## bare Cu(111), C atom (bonded to 3 H and Sb; one of 3 alike) of intact adsorbed SbMe3, coverage 1.14 per nm²
r2SCAN ΔSCF on r2SCAN+rVV10 geometries results
remark: not checked against measurements
core-level C 1s binding-energy shift (relative to C bonded to 3 H and Sb in gaseous SbMe3, after adding the adsorbate-free surface's work function): -0.66 eV
initial-state part of the C 1s shift (relative to C bonded to 3 H and Sb in gaseous SbMe3, after adding the adsorbate-free surface's work function): 1.51 eV
final-state (screening) part of the C 1s shift (relative to C bonded to 3 H and Sb in gaseous SbMe3, after adding the adsorbate-free surface's work function): -2.17 eV

## β-ZrF₄(100) with one ZrF₄ adunit, reaction Zr* + 4 F* + 3 Al(CH3)3(g) → ZrF(CH3)3(g) + 3 AlF(CH3)2(g) at the added Zr atom (originally bonded to 6 F), 1.54 nm² slab cell
RPBE//r2SCAN+rVV10 results
remark: r2SCAN+rVV10 missed its lab check on which materials etch
overall reaction energy per atom removed: 0.87 eV

## GaN (wurtzite), (0001) thin film under +2% epitaxial strain, equal biaxial, single domain
r2SCAN+rVV10 results
remark: not checked against measurements
piezoelectric constant d33,f of a clamped film (along its normal): 2.81 pm/V

## amorphous In-Ga-O with In:Ga = 3:1, O atom (bonded to 1 In and 2 Ga; to 2 In and 2 Ga without the defect; 2.85 Å from the defect) at interstitial H (charge -1; as H on metal; nearest metals Ga at 1.5 Å, In at 2.3 Å, In at 2.5 Å, In at 3.3 Å and Ga at 3.4 Å)
r2SCAN meta-GGA results
remark: not checked against measurements; a learned potential made the glass; usually not the lowest form at this charge; includes a lasting rearrangement of the glass; without the cell's charged background, about 0.2 eV higher per unit of positive charge; with the core hole its sign may differ
initial-state O 1s binding-energy shift (relative to its element's mean in the defect-free film): 0.28 eV
initial-state O 1s binding-energy shift (relative to the same atom without the defect): -0.19 eV

## gaseous Ru(OB(OSiH3)2)Cp(CO)2
ωB97X-D3(BJ) results
dipole moment: 5.93 D

## beta-gallium sesquioxide, Al_Ga–Hᵢ, charge +1, at a 6-fold site of Ga, Cs symmetry, local vibrational mode: the 2nd highest of 2, a bend or wag of H across its bond to O
r2SCAN meta-GGA results
harmonic wavenumber: 1027 cm-1
harmonic wavenumber (¹⁸O in place of ¹⁶O at an O 0.97 Å from the defect's H): 1024 cm-1

## amorphous In-Ga-Zn oxide (In:Ga:Zn = 1:3:2), Zn atom (bonded to 4 O at 1.88 to 2.04 Å), defect-free, quenched sample 4
LAK on r2SCAN geometries results
remark: such values missed their lab check; a learned potential made the glass
quadrupole coupling C_Q of ⁶⁷Zn: -23.8 MHz

## gaseous W(NMe2), name: (dimethylamido)tungsten
ωB97M-V//ωB97X-D3(BJ) results
W 5d share of the extra electron's orbital in the relaxed anion: 67 %
N 2p share of the extra electron's orbital in the relaxed anion: 18 %
H 1s share of the extra electron's orbital in the relaxed anion: 4 %
share of the extra electron's orbital in the relaxed anion that lies outside the free atoms' occupied shells: 12 %
root-mean-square radius of the extra electron's orbital in the relaxed anion: 1.9 Å

## freestanding (101)-oriented tetragonal ZrO₂ (P42/nmc) thin film with a thickness of 2 cation layers, orientation given for a 3.6 × 3.6 × 5.2 Å bulk cell, top and bottom each with 4 × (O exchanged for 2 F) per 45 Å²
r2SCAN+rVV10 results
remark: not checked against measurements; the film left that phase as it relaxed, and what it became depends on the search; the phase may yet survive in DFT
spacing between cation layers 1 and 2 (counted from the surface, mean of both faces): 3.720 Å

## amorphous oxide with a metal composition of In:Ga:Zn = 1:1:4, O atom (neighbours Ga at 1.87 Å (which has 4 O), Zn at 1.95 Å (4 O), Zn at 2.03 Å (5 O), Zn at 2.20 Å (5 O); 3.74 Å from the defect) at an O vacancy (charge +2; the missing O was bonded to 1 In, 1 Ga and 1 Zn; nearest metals Ga at 1.9 Å, In at 2.1 Å, Zn at 2.3 Å, Zn at 3.2 Å and Zn at 3.3 Å)
r2SCAN ΔSCF results
remark: not checked against measurements; a learned potential made the glass; includes a lasting rearrangement of the glass; without the cell's charged background, about 0.2 eV higher per unit of positive charge
core-level O 1s binding-energy shift (relative to its element's mean in the defect-free film): 0.63 eV

## gaseous CF2Br⁺, singlet, cation of: bromodifluoromethyl radical
ωB97X-D3(BJ) results
harmonic wavenumber (mode 1 of 6 in ascending order): 363 cm-1
harmonic wavenumber (mode 2 of 6 in ascending order): 430 cm-1
harmonic wavenumber (mode 3 of 6 in ascending order): 648 cm-1
harmonic wavenumber (mode 4 of 6 in ascending order): 767 cm-1
harmonic wavenumber (mode 5 of 6 in ascending order): 1413 cm-1
harmonic wavenumber (mode 6 of 6 in ascending order): 1538 cm-1

## Be (beryllium) in P6₃/mmc, (112̄0) cleavage, interlayer spacing 1.13 Å at the cleavage plane
r2SCAN meta-GGA results
rigid separation energy (at a rigid opening of 1.05 Å): 2.915 J/m²
rigid separation energy (at a rigid opening of 1.4 Å): 3.589 J/m²
rigid separation energy (at a rigid opening of 1.9 Å): 4.071 J/m²
rigid separation energy (at a rigid opening of 2.6 Å): 4.332 J/m²
rigid separation energy (at a rigid opening of 3.6 Å): 4.458 J/m²
rigid separation energy (rigidly separated, far apart): 4.517 J/m²